Relaxed structures from a DFT study of Zr substituting for Hf at the (-111) twin boundary in monoclinic HfO2

They can include metastable forms and reference structures, such as a clean host or a free molecule. Learned potentials proposed many of the starting structures, and made any amorphous part.

A slab (Hf119O240Zr), relaxed in r2SCAN:
360
Lattice="10.2331 -6.5272 0 9.9524 6.5272 0 0 0 43.8" pbc="T T F"
O 8.71 -4.085 6.5
O 5.206 2.443 6.5
O 11.934 2.443 6.5
O 11.683 -3.236 6.944
O 8.178 3.291 6.944
O 14.906 3.291 6.944
O 3.472 0.108 7.053
O 10.201 0.108 7.053
O 16.929 0.108 7.053
Hf 6.958 -4.188 7.392
Hf 13.687 -4.188 7.392
O 7.106 -2.077 7.431
O 13.835 -2.077 7.431
Hf 10.182 2.339 7.392
O 10.33 4.45 7.431
O 9.994 -6.229 7.64
O 6.49 0.298 7.64
O 13.218 0.298 7.64
Hf 5.113 -1.292 7.66
Hf 11.842 -1.292 7.66
Hf 8.337 5.235 7.66
Hf 10.074 -4.173 7.918
Hf 1.69 -0.582 7.947
Hf 8.418 -0.582 7.947
Hf 15.147 -0.582 7.947
Hf 6.569 2.354 7.918
Hf 13.298 2.354 7.918
O 9.877 -2.025 8.445
O 16.605 -2.025 8.445
O 13.1 4.502 8.445
O 12.081 -5.128 8.649
O 8.576 1.399 8.649
O 15.305 1.399 8.649
O 8.148 -4.304 8.988
O 4.643 2.223 8.988
O 11.371 2.223 8.988
O 5.351 -1.565 9.621
O 12.079 -1.565 9.621
O 8.575 4.962 9.621
O 1.4 -0.853 10.002
O 8.128 -0.853 10.002
O 14.857 -0.853 10.002
O 10.334 -3.954 10.226
O 6.829 2.573 10.226
O 13.558 2.573 10.226
Hf 3.394 -1.779 10.547
Hf 10.122 -1.779 10.547
Hf 16.85 -1.779 10.547
O 3.57 0.266 10.696
O 10.299 0.265 10.696
O 17.027 0.266 10.696
Hf 11.854 -5.323 10.774
Hf 8.349 1.204 10.774
Hf 15.078 1.204 10.774
Hf 8.38 -4.698 10.976
Hf 4.875 1.83 10.976
Hf 11.604 1.83 10.976
O 6.431 -3.784 11.092
O 13.16 -3.784 11.092
O 9.655 2.743 11.092
Hf 6.632 -1.765 11.248
Hf 13.36 -1.765 11.248
Hf 9.856 4.762 11.248
O 9.887 -6.107 11.545
O 6.383 0.421 11.545
O 13.111 0.421 11.545
O 8.603 -2.665 11.754
O 15.331 -2.665 11.754
O 11.827 3.862 11.754
O 4.701 -1.901 12.115
O 11.43 -1.901 12.115
O 7.925 4.626 12.115
O 1.827 0.774 12.797
O 8.555 0.774 12.797
O 15.284 0.774 12.797
O 8.139 -4.955 13.172
O 4.635 1.572 13.172
O 11.363 1.572 13.172
O 6.866 -1.535 13.375
O 13.595 -1.535 13.375
O 10.09 4.992 13.375
Hf 10.129 -5.862 13.686
Hf 6.624 0.665 13.686
Hf 13.353 0.666 13.686
O 10.31 -3.83 13.812
O 6.805 2.697 13.812
O 13.534 2.697 13.812
Hf 8.37 -2.947 13.956
Hf 15.098 -2.947 13.956
Hf 11.593 3.58 13.956
Hf 4.888 -2.284 14.122
Hf 11.617 -2.284 14.122
Hf 8.112 4.243 14.122
O 2.935 -1.386 14.26
O 9.664 -1.386 14.26
O 16.392 -1.386 14.26
Hf 3.121 0.652 14.373
Hf 9.85 0.652 14.373
Hf 16.578 0.652 14.373
O 6.397 -3.684 14.691
O 13.125 -3.684 14.691
O 9.621 2.844 14.691
O 5.113 -0.274 14.896
O 11.842 -0.274 14.896
O 18.57 -0.274 14.896
O 1.183 0.576 15.275
O 7.911 0.576 15.274
O 14.64 0.576 15.274
O 8.568 -3.396 15.948
O 5.063 3.131 15.948
O 11.792 3.131 15.948
O 4.65 -2.587 16.304
O 11.378 -2.587 16.304
O 7.873 3.94 16.304
O 3.367 0.875 16.529
O 10.095 0.875 16.529
O 16.824 0.875 16.529
Hf 6.632 -3.469 16.855
Hf 13.36 -3.469 16.855
O 6.844 -1.432 16.877
O 13.572 -1.432 16.877
Hf 9.855 3.058 16.855
O 10.068 5.095 16.877
Hf 4.887 -0.565 17.069
Hf 11.615 -0.565 17.069
Hf 18.344 -0.565 17.069
Hf 1.397 0.116 17.263
Hf 8.125 0.116 17.263
Hf 14.854 0.116 17.263
O 9.66 -5.53 17.443
O 6.156 0.997 17.443
O 12.884 0.997 17.443
Hf 9.865 -3.484 17.513
Hf 6.361 3.044 17.513
Hf 13.089 3.044 17.513
O 2.913 -1.295 17.783
O 9.641 -1.295 17.784
O 16.37 -1.295 17.784
O 11.839 -4.382 18.087
O 8.335 2.145 18.087
O 15.063 2.145 18.087
O 7.906 -3.532 18.466
O 14.634 -3.532 18.466
O 11.13 2.995 18.465
O 5.134 -1.23 19.008
O 11.862 -1.23 19.008
O 8.357 5.297 19.008
O 1.186 -0.201 19.404
O 7.914 -0.201 19.404
O 14.643 -0.201 19.404
O 10.107 -3.274 19.645
O 6.603 3.253 19.645
O 13.331 3.253 19.645
Hf 3.1 -1.089 19.944
Hf 9.828 -1.089 19.945
Hf 16.557 -1.089 19.945
O 3.305 0.978 20.034
O 10.034 0.978 20.034
O 16.762 0.977 20.034
Hf 11.549 -4.688 20.227
Hf 8.044 1.839 20.227
Hf 14.773 1.839 20.227
Hf 8.248 -4.097 20.439
Hf 4.743 2.43 20.439
Hf 11.471 2.43 20.439
Hf 6.365 -1.135 20.603
Hf 13.093 -1.135 20.603
Hf 9.589 5.393 20.603
O 9.718 -5.588 20.757
O 6.214 0.939 20.757
O 12.942 0.939 20.757
O 6.294 -3.291 20.889
O 13.022 -3.291 20.889
O 9.518 3.236 20.889
O 8.393 -1.935 21.21
O 15.121 -1.935 21.21
O 11.617 4.592 21.209
O 4.419 -0.933 21.43
O 11.147 -0.933 21.43
O 17.876 -0.933 21.43
O 11.06 -3.906 22.236
O 7.555 2.621 22.236
O 14.284 2.621 22.236
O 8.175 -4.529 22.596
O 4.67 1.998 22.596
O 11.398 1.998 22.596
O 6.307 -1.443 22.823
O 13.036 -1.443 22.823
O 9.532 5.085 22.823
O 2.562 0.715 23.026
O 9.291 0.715 23.026
O 16.019 0.715 23.026
Hf 6.24 -3.651 23.078
Hf 12.969 -3.651 23.078
Hf 9.464 2.876 23.078
Hf 4.57 -0.092 23.288
Hf 11.298 -0.092 23.288
Hf 18.027 -0.092 23.288
Hf 1.359 -0.784 23.686
Hf 8.088 -0.784 23.685
Hf 14.816 -0.784 23.686
Hf 9.791 -3.693 23.803
O 3.279 -1.652 23.787
O 10.008 -1.652 23.787
O 16.736 -1.652 23.787
Hf 6.287 2.834 23.803
Hf 13.015 2.834 23.803
O 10.007 -5.854 24.135
O 6.503 0.673 24.135
O 13.231 0.673 24.135
O 7.807 -2.801 24.387
O 14.535 -2.801 24.387
O 11.03 3.726 24.387
O 11.754 -3.61 24.704
O 8.249 2.918 24.704
O 14.978 2.917 24.704
O 4.299 0.353 25.346
O 11.027 0.352 25.347
O 17.756 0.352 25.347
O 1.519 -0.478 25.729
O 8.248 -0.478 25.729
O 14.977 -0.478 25.729
O 9.558 -3.903 25.974
O 6.053 2.624 25.974
O 12.782 2.624 25.973
Hf 9.742 -6.091 26.256
Hf 6.237 0.436 26.256
Hf 12.966 0.437 26.256
O 6.078 -1.602 26.39
O 12.806 -1.602 26.391
O 9.302 4.926 26.39
Hf 8.027 -2.521 26.533
Hf 14.755 -2.521 26.533
Hf 11.251 4.006 26.532
Hf 11.513 -3.163 26.705
Hf 8.008 3.365 26.705
Hf 14.737 3.364 26.704
O 6.729 -4.051 26.87
O 13.457 -4.05 26.87
O 9.952 2.477 26.87
Hf 3.039 0.444 26.954
Hf 9.767 0.444 26.954
Hf 16.496 0.444 26.955
O 3.272 -1.747 27.274
O 10 -1.747 27.274
O 16.729 -1.747 27.275
O 11.28 -5.189 27.467
O 7.775 1.338 27.466
O 14.504 1.338 27.467
O 4.962 0.558 27.845
O 11.691 0.559 27.846
O 18.419 0.558 27.846
O 7.824 -2.083 28.527
O 14.552 -2.083 28.528
O 11.048 4.444 28.526
O 5.021 -2.895 28.897
O 11.749 -2.894 28.898
O 8.244 3.633 28.898
O 2.794 0.22 29.104
O 9.523 0.22 29.104
O 16.251 0.22 29.105
Hf 9.757 -1.976 29.425
Hf 16.485 -1.976 29.426
Hf 12.981 4.551 29.424
O 9.575 -4.009 29.557
O 6.07 2.518 29.557
O 12.799 2.518 29.557
Hf 11.52 -4.903 29.666
Hf 8.015 1.624 29.665
Hf 14.744 1.624 29.666
Hf 4.772 0.956 29.845
Hf 11.5 0.956 29.845
Hf 18.229 0.956 29.846
O 10.216 -6.458 29.96
O 6.711 0.069 29.96
O 13.44 0.069 29.96
Hf 6.532 -1.961 30.108
Hf 13.26 -1.96 30.109
Hf 9.755 4.567 30.108
O 6.773 -4.161 30.421
O 13.501 -4.161 30.421
O 9.997 2.367 30.42
O 4.541 -1.05 30.624
O 11.27 -1.049 30.625
O 17.998 -1.049 30.626
O 8.461 -1.841 31
O 15.189 -1.84 31.002
O 11.685 4.686 30.999
O 11.338 -4.537 31.678
O 7.833 1.989 31.677
O 14.563 1.986 31.679
O 8.511 -5.294 32.044
O 5.006 1.233 32.041
O 11.735 1.234 32.043
O 6.288 -2.209 32.248
O 13.017 -2.207 32.25
O 9.512 4.321 32.248
Hf 13.266 -4.393 32.547
Hf 9.761 2.134 32.547
Hf 16.49 2.134 32.548
O 2.836 0.116 32.711
O 9.565 0.116 32.712
O 16.295 0.115 32.721
Hf 4.783 -0.799 32.821
Hf 11.511 -0.798 32.822
Hf 18.239 -0.799 32.824
Hf 8.256 -1.424 33.021
Hf 14.985 -1.425 33.026
Hf 11.482 5.102 33.018
O 10.206 -2.363 33.094
O 6.702 4.164 33.097
O 13.43 4.163 33.095
Hf 10.03 -4.406 33.248
Hf 6.525 2.12 33.246
Hf 13.254 2.119 33.248
O 6.736 -0.057 33.567
O 13.466 -0.056 33.571
O 9.965 6.473 33.568
O 8.035 -3.48 33.794
O 14.764 -3.482 33.793
O 11.258 3.048 33.792
O 11.986 -4.189 34.173
O 8.48 2.336 34.172
O 15.21 2.335 34.175
O 4.549 -0.41 34.808
O 11.282 -0.413 34.811
O 18.022 -0.418 34.816
O 8.485 -1.227 35.148
O 11.702 5.298 35.149
O 15.205 -1.237 35.155
O 9.783 -4.654 35.349
O 6.278 1.868 35.343
O 13.004 1.874 35.347
Hf 8.326 -3.208 35.849
Hf 11.546 3.314 35.848
Hf 15.054 -3.216 35.851
Hf 6.476 -0.274 35.877
Hf 13.205 -0.276 35.881
Hf 9.712 6.247 35.866
Hf 11.749 -3.92 36.136
O 6.395 -2.326 36.149
Hf 8.241 2.603 36.137
Hf 14.968 2.613 36.136
O 13.125 -2.334 36.169
O 9.62 4.195 36.163
Hf 3.361 -0.29 36.404
Hf 10.09 -0.291 36.406
Zr 16.826 -0.286 36.432
O 3.508 1.818 36.36
O 10.237 1.818 36.361
O 16.966 1.837 36.385
O 10.107 -2.521 36.745
O 13.331 4.006 36.742
O 6.605 3.977 36.755
O 1.358 0.663 36.85
O 8.084 0.662 36.853
O 14.8 0.676 36.857
O 5.112 -0.185 37.297
O 11.84 -0.186 37.299
O 18.583 -0.181 37.303

A slab (Hf119O240Zr), relaxed in r2SCAN:
360
Lattice="10.2331 -6.5272 0 9.9524 6.5272 0 0 0 43.8" pbc="T T F"
O 8.711 -4.084 6.499
O 5.206 2.443 6.499
O 11.934 2.443 6.499
O 11.683 -3.236 6.944
O 8.178 3.291 6.943
O 14.907 3.291 6.944
O 3.473 0.108 7.052
O 10.201 0.108 7.052
O 16.93 0.108 7.052
Hf 6.959 -4.188 7.391
Hf 13.687 -4.188 7.391
O 7.107 -2.077 7.43
O 13.835 -2.077 7.43
Hf 10.183 2.339 7.391
O 10.33 4.45 7.43
O 9.995 -6.229 7.638
O 6.49 0.298 7.638
O 13.219 0.298 7.638
Hf 5.114 -1.292 7.659
Hf 11.842 -1.292 7.659
Hf 8.338 5.235 7.659
Hf 10.074 -4.173 7.917
Hf 1.69 -0.582 7.946
Hf 8.419 -0.582 7.946
Hf 15.147 -0.582 7.946
Hf 6.57 2.354 7.917
Hf 13.298 2.354 7.917
O 9.877 -2.025 8.444
O 16.606 -2.025 8.444
O 13.101 4.502 8.444
O 12.081 -5.128 8.647
O 8.576 1.399 8.647
O 15.305 1.399 8.647
O 8.148 -4.305 8.987
O 4.644 2.223 8.987
O 11.372 2.223 8.987
O 5.351 -1.565 9.62
O 12.08 -1.565 9.62
O 8.575 4.962 9.62
O 1.4 -0.853 10.001
O 8.129 -0.853 10.001
O 14.857 -0.853 10.001
O 10.334 -3.954 10.225
O 6.83 2.574 10.225
O 13.558 2.574 10.225
Hf 3.394 -1.779 10.546
Hf 10.123 -1.779 10.546
Hf 16.851 -1.779 10.546
O 3.571 0.266 10.695
O 10.299 0.266 10.695
O 17.028 0.266 10.695
Hf 11.854 -5.323 10.774
Hf 8.35 1.204 10.774
Hf 15.078 1.204 10.774
Hf 8.38 -4.697 10.975
Hf 4.876 1.83 10.975
Hf 11.604 1.83 10.975
O 6.432 -3.784 11.09
O 13.16 -3.784 11.09
O 9.656 2.743 11.09
Hf 6.632 -1.765 11.247
Hf 13.361 -1.765 11.247
Hf 9.856 4.762 11.247
O 9.888 -6.106 11.544
O 6.383 0.421 11.544
O 13.112 0.421 11.544
O 8.603 -2.665 11.753
O 15.332 -2.665 11.753
O 11.827 3.862 11.753
O 4.702 -1.901 12.114
O 11.43 -1.902 12.114
O 7.926 4.626 12.114
O 1.827 0.775 12.796
O 8.556 0.775 12.796
O 15.284 0.775 12.796
O 8.139 -4.955 13.171
O 4.635 1.572 13.171
O 11.363 1.572 13.171
O 6.867 -1.535 13.374
O 13.596 -1.535 13.374
O 10.091 4.992 13.374
Hf 10.129 -5.861 13.685
Hf 6.625 0.666 13.685
Hf 13.353 0.666 13.685
O 10.31 -3.83 13.811
O 6.805 2.697 13.811
O 13.534 2.697 13.811
Hf 8.37 -2.947 13.955
Hf 15.099 -2.947 13.956
Hf 11.594 3.58 13.955
Hf 4.889 -2.284 14.121
Hf 11.617 -2.284 14.121
Hf 8.113 4.243 14.121
O 2.936 -1.386 14.258
O 9.665 -1.386 14.258
O 16.393 -1.386 14.258
Hf 3.122 0.653 14.373
Hf 9.85 0.653 14.373
Hf 16.578 0.653 14.373
O 6.397 -3.683 14.69
O 13.126 -3.683 14.69
O 9.621 2.844 14.69
O 5.114 -0.274 14.895
O 11.842 -0.274 14.895
O 18.571 -0.274 14.895
O 1.184 0.576 15.273
O 7.912 0.576 15.273
O 14.641 0.576 15.273
O 8.568 -3.395 15.947
O 5.064 3.132 15.947
O 11.792 3.132 15.947
O 4.65 -2.587 16.303
O 11.379 -2.587 16.303
O 7.874 3.941 16.303
O 3.367 0.876 16.527
O 10.096 0.876 16.527
O 16.824 0.876 16.527
Hf 6.632 -3.468 16.854
Hf 13.361 -3.468 16.854
O 6.844 -1.432 16.876
O 13.573 -1.432 16.876
Hf 9.856 3.059 16.854
O 10.068 5.095 16.876
Hf 4.887 -0.564 17.069
Hf 11.616 -0.564 17.069
Hf 18.344 -0.564 17.069
Hf 1.397 0.116 17.262
Hf 8.126 0.116 17.262
Hf 14.854 0.116 17.262
O 9.661 -5.529 17.441
O 6.156 0.998 17.441
O 12.885 0.998 17.441
Hf 9.866 -3.483 17.513
Hf 6.361 3.044 17.513
Hf 13.09 3.044 17.513
O 2.913 -1.294 17.783
O 9.642 -1.294 17.783
O 16.37 -1.294 17.783
O 11.84 -4.381 18.086
O 8.335 2.146 18.086
O 15.064 2.146 18.086
O 7.906 -3.532 18.465
O 14.635 -3.532 18.465
O 11.13 2.995 18.465
O 5.134 -1.229 19.007
O 11.863 -1.229 19.007
O 8.358 5.298 19.007
O 1.186 -0.2 19.403
O 7.914 -0.2 19.403
O 14.643 -0.2 19.403
O 10.108 -3.273 19.644
O 6.603 3.254 19.644
O 13.332 3.254 19.644
Hf 3.1 -1.088 19.944
Hf 9.829 -1.088 19.944
Hf 16.557 -1.088 19.944
O 3.305 0.979 20.034
O 10.034 0.979 20.034
O 16.762 0.978 20.034
Hf 11.549 -4.687 20.227
Hf 8.045 1.84 20.227
Hf 14.773 1.84 20.227
Hf 8.248 -4.096 20.439
Hf 4.743 2.431 20.439
Hf 11.472 2.432 20.439
Hf 6.365 -1.134 20.603
Hf 13.094 -1.134 20.603
Hf 9.589 5.394 20.603
O 9.719 -5.587 20.756
O 6.214 0.94 20.756
O 12.942 0.94 20.756
O 6.294 -3.29 20.889
O 13.022 -3.29 20.889
O 9.518 3.237 20.889
O 8.393 -1.935 21.207
O 15.121 -1.935 21.207
O 11.617 4.592 21.207
O 4.419 -0.932 21.43
O 11.148 -0.932 21.43
O 17.876 -0.932 21.43
O 11.06 -3.906 22.236
O 7.556 2.622 22.236
O 14.284 2.622 22.236
O 8.175 -4.528 22.596
O 4.67 1.999 22.596
O 11.399 1.999 22.596
O 6.309 -1.441 22.823
O 13.037 -1.442 22.823
O 9.532 5.086 22.823
O 2.563 0.716 23.027
O 9.291 0.716 23.027
O 16.02 0.716 23.027
Hf 6.24 -3.65 23.078
Hf 12.969 -3.65 23.078
Hf 9.464 2.877 23.078
Hf 4.57 -0.091 23.289
Hf 11.298 -0.091 23.289
Hf 18.027 -0.091 23.289
Hf 1.359 -0.783 23.687
Hf 8.087 -0.783 23.687
Hf 14.816 -0.783 23.687
Hf 9.791 -3.692 23.803
O 3.279 -1.651 23.786
O 10.007 -1.651 23.786
O 16.736 -1.651 23.786
Hf 6.287 2.835 23.803
Hf 13.015 2.835 23.803
O 10.007 -5.854 24.136
O 6.503 0.674 24.136
O 13.231 0.674 24.135
O 7.807 -2.8 24.387
O 14.535 -2.8 24.387
O 11.03 3.727 24.387
O 11.754 -3.608 24.704
O 8.249 2.919 24.704
O 14.978 2.919 24.704
O 4.299 0.352 25.347
O 11.027 0.352 25.347
O 17.756 0.352 25.347
O 1.52 -0.478 25.73
O 8.248 -0.478 25.73
O 14.977 -0.478 25.73
O 9.558 -3.903 25.974
O 6.053 2.624 25.974
O 12.782 2.625 25.974
Hf 9.742 -6.09 26.257
Hf 6.237 0.437 26.257
Hf 12.966 0.437 26.256
O 6.078 -1.601 26.392
O 12.807 -1.601 26.392
O 9.302 4.926 26.392
Hf 8.027 -2.521 26.534
Hf 14.755 -2.521 26.533
Hf 11.251 4.006 26.534
Hf 11.513 -3.162 26.705
Hf 8.008 3.365 26.705
Hf 14.736 3.365 26.705
O 6.729 -4.05 26.87
O 13.457 -4.05 26.87
O 9.953 2.477 26.87
Hf 3.039 0.444 26.955
Hf 9.767 0.444 26.955
Hf 16.496 0.444 26.955
O 3.272 -1.747 27.275
O 10.001 -1.747 27.275
O 16.729 -1.747 27.275
O 11.28 -5.189 27.468
O 7.775 1.338 27.468
O 14.504 1.338 27.467
O 4.962 0.559 27.847
O 11.691 0.559 27.846
O 18.419 0.559 27.846
O 7.824 -2.084 28.528
O 14.553 -2.084 28.527
O 11.048 4.443 28.528
O 5.021 -2.894 28.899
O 11.749 -2.895 28.899
O 8.245 3.632 28.899
O 2.794 0.22 29.105
O 9.523 0.22 29.105
O 16.251 0.22 29.105
Hf 9.757 -1.976 29.426
Hf 16.486 -1.976 29.425
Hf 12.981 4.552 29.426
O 9.575 -4.009 29.559
O 6.071 2.518 29.559
O 12.799 2.518 29.558
Hf 11.52 -4.903 29.667
Hf 8.015 1.624 29.668
Hf 14.744 1.624 29.666
Hf 4.772 0.956 29.847
Hf 11.5 0.956 29.846
Hf 18.229 0.955 29.846
O 10.216 -6.458 29.96
O 6.711 0.069 29.96
O 13.439 0.069 29.96
Hf 6.532 -1.96 30.109
Hf 13.26 -1.96 30.108
Hf 9.755 4.567 30.109
O 6.773 -4.161 30.422
O 13.502 -4.161 30.422
O 9.996 2.366 30.422
O 4.542 -1.049 30.626
O 11.27 -1.049 30.625
O 17.999 -1.05 30.626
O 8.461 -1.84 31.001
O 15.189 -1.839 31
O 11.684 4.687 31.001
O 11.338 -4.541 31.68
O 7.833 1.986 31.682
O 14.563 1.987 31.679
O 8.512 -5.295 32.044
O 5.008 1.233 32.045
O 11.734 1.234 32.043
O 6.289 -2.207 32.25
O 13.016 -2.209 32.249
O 9.512 4.319 32.25
Hf 13.267 -4.394 32.548
Hf 9.762 2.134 32.549
Hf 16.491 2.133 32.548
O 2.837 0.116 32.714
O 9.565 0.116 32.716
O 16.294 0.116 32.716
Hf 4.783 -0.799 32.823
Hf 11.511 -0.799 32.821
Hf 18.239 -0.8 32.824
Hf 8.257 -1.424 33.023
Hf 14.984 -1.424 33.022
Hf 11.48 5.103 33.023
O 10.206 -2.365 33.094
O 6.701 4.161 33.095
O 13.43 4.162 33.094
Hf 10.031 -4.409 33.248
Hf 13.255 2.119 33.248
Hf 6.526 2.119 33.254
O 6.737 -0.056 33.575
O 13.464 -0.055 33.567
O 9.959 6.47 33.573
O 8.036 -3.481 33.794
O 14.763 -3.48 33.794
O 11.259 3.047 33.796
O 11.985 -4.191 34.175
O 8.482 2.337 34.177
O 15.21 2.338 34.173
O 4.552 -0.415 34.812
O 11.283 -0.418 34.811
O 18.009 -0.427 34.815
O 8.485 -1.233 35.149
O 15.207 -1.228 35.146
O 11.711 5.297 35.149
O 13.011 1.87 35.35
O 9.783 -4.657 35.351
O 6.273 1.872 35.357
Hf 8.325 -3.213 35.849
Hf 15.047 -3.21 35.853
Hf 6.476 -0.278 35.88
Hf 13.207 -0.276 35.878
Hf 11.555 3.315 35.851
Hf 9.7 6.252 35.884
Hf 11.747 -3.923 36.137
Hf 14.974 2.604 36.136
O 6.398 -2.333 36.162
O 13.124 -2.333 36.162
Zr 8.246 2.606 36.157
O 9.639 4.198 36.184
Hf 3.36 -0.292 36.406
Hf 10.094 -0.298 36.407
Hf 16.813 -0.294 36.409
O 3.505 1.817 36.363
O 10.249 1.811 36.361
O 16.965 1.818 36.359
O 10.109 -2.525 36.745
O 13.335 4.003 36.745
O 6.572 4.02 36.766
O 8.09 0.648 36.861
O 1.354 0.662 36.855
O 14.814 0.662 36.855
O 5.113 -0.186 37.299
O 11.845 -0.191 37.3
O 18.566 -0.186 37.3
